{"compound": "triclinic YCuMo₂O₈", "space_group": "P-1", "method": "DFT-r2SCAN", "electron effective mass [m_e]": 1.43}
{"compound": "triclinic Mg₂TiO₄", "space_group": "P-1", "method": "DFT-PBEsol", "remark": "doubtful", "electron effective mass [m_e]": 2.13}
{"compound": "triclinic Cu₄SiGeS₆", "space_group": "P1", "method": "DFT (LDA)", "electron effective mass [m_e]": 0.19}
{"compound": "monoclinic Sn₂SSe₃", "space_group": "Cm", "method": "HISS", "remark": "doubtful", "electron effective mass [m_e]": 0.54}